Computed values

According to r²SCAN, an In atom (with a share of the trapped electrons; neighbours O at 2.11, 2.15 and 2.18 Å; nearest metal In at 2.84 Å; 1.31 Å from the defect) at an O vacancy (charge 0; the missing O was bonded to 3 In and 1 Zn; nearest metals In at 1.3 Å, In at 2.1 Å, Zn at 2.2 Å, In at 2.9 Å and Ga at 3.0 Å) in InGaZnO4 in the amorphous phase (remark: such values missed their lab check, which had only other elements; a learned potential made the glass; the sign means little, as η is near 1) has a quadrupole coupling C_Q of ¹¹⁵In of 162 MHz and a field-gradient asymmetry η of 0.94.